DFT results

r2SCAN+rVV10 gives InFeI3 in No. 12 (remark: doubtful: the result may have an error that comes from the set-up or the analysis) a mean Fe-site bond distance (CN = 4) of 2.576 angstrom.